Computed values

A Zn atom (bonded to 4 O; 3.49 Å from the defect) at interstitial H (charge +1; as a hydroxyl; nearest metals In at 2.3 Å, Zn at 2.5 Å, In at 2.6 Å, Zn at 3.0 Å and In at 3.1 Å) in amorphous mixed oxide of indium, gallium and zinc in the atomic proportions 2:1:3 was studied in DFT (r2SCAN) (remark: not checked against measurements; a learned potential made the glass; without the cell's charged background, about 0.2 eV higher per unit of positive charge; with the core hole its sign may differ), where its initial-state Zn 1s core-level shift (CLS) from the mean Zn binding energy in the defect-free film equals -0.02 eV and its initial-state Zn 1s core-level binding energy shift relative to the same atom in the defect-free structure equals 0.07 eV.
A Zn atom (bonded to 5 O; to 4 O without the defect; 2.62 Å from the defect) at an O vacancy holding two H (charge +2; as one H on metal and a hydroxyl; the missing O was bonded to 2 Ga and 1 Zn; nearest metals Ga at 1.7 Å, Ga at 2.1 Å, Zn at 2.2 Å, Zn at 3.3 Å and Zn at 3.5 Å) in amorphous gallium zinc oxide with an atomic Ga:Zn ratio of 1:1 was studied in DFT (r2SCAN) (remark: not checked against measurements; a learned potential made the glass; without the cell's charged background, about 0.2 eV higher per unit of positive charge; with the core hole its sign may differ), where its initial-state Zn 1s core-level shift (CLS) from the mean Zn binding energy in the defect-free film equals 0.09 eV and its initial-state Zn 1s core-level binding energy shift relative to the same atom in the defect-free structure equals -0.27 eV.